r2SCAN+rVV10//rev-vdW-DF2 predicts that CH₃CCH* dissociation to CH₃CC* + H* on Ni-terminated δ-Ni₂Si(100) (cell axes ordered b < a < c) (remark: the same calculation in rev-vdW-DF2 missed its lab check) has an activation barrier from the adsorbed reactant of 1.04 eV and an energy of the transition state relative to the gas-phase reactant of -1.20 eV. scalar-relativistic LDA gives an isolated pair of neutral Re and Hg atoms (lowest electronic state found, classical scattering by the repulsive part of the potential, by centre-of-mass energy) (remark: not checked against measurements) a momentum-transfer cross section (at 100 eV) of 5.71 Å², a momentum-transfer cross section (at 300 eV) of 3.77 Å², a momentum-transfer cross section (at 1000 eV) of 2.26 Å² and a momentum-transfer cross section (at 3000 eV) of 1.33 Å². LC-ωPBE-D3(BJ)/SMD//B3LYP-D4 gives the reaction H₂O + [BF₂(OH)₂]⁻ → HF + [BF(OH)₃]⁻ in aqueous solution (undissociated species, c = 1 mol/L, pure H2O as implicit solvent only) (remark: ωB97M-V favors borates' fluorination far too much, to judge by measurements; the continuum hydrates HF too weakly) a Gibbs energy of reaction at 25 °C of 54.5 kJ/mol. CCSD(T)//ωB97X-D3(BJ) gives the gas-phase dissociative ionization e⁻ + TaHF → TaF + H⁺ + 2 e⁻ (remark: not checked against measurements; a ground state's spin is unsure; spin-contaminated) a thermochemical threshold energy at 0 K of 16.25 eV.